Calculated properties

compound; symmetry; functional; wavenumber of the lowest-lying optical phonon at the Brillouin zone centre (negative if imaginary) [cm-1]
SiO2 (silica); Pna21; DFT-PBEsol; 95.13
MgSnTa2O8; Amm2; SevenNet-l3i5 (machine-learned potential); -123.3
TiVGe2; Pmm2; DFT-PBE; 83.59
LiZnAuSn; F-43m; PET-OMat-S (machine-learned potential); 80.40